Computed values

We ran transition-state theory on ωB97M-V//r2SCAN+rVV10 on the reaction C5H9O2* + H2O → tBuCOOH + OH* at a full inhibitor layer of pivalic acid (bound by tBuCOOH + OH* → C5H9O2* + H2O; 3.3 per nm²) on a-HfO2 with a surface OH coverage of 6.7 per nm² (cell footprint 1.19 nm², gas pressure set to 10 Pa) (remark: r2SCAN+rVV10 missed its lab check on layers' densities and losses; a higher saddle may lie on the way; includes a rearrangement of the surface; one patch of a glass that a learned potential made) and found that its log10(r_net / s⁻¹) per site at 150 °C, competing reactions neglected is -4.5, its log10(r_net / s⁻¹) per site at 250 °C, competing reactions neglected is -3.2, its log10(r_net / s⁻¹) per site at 350 °C, competing reactions neglected is -2.6 and its log10(r_net / s⁻¹) per site at 450 °C, competing reactions neglected is -2.1.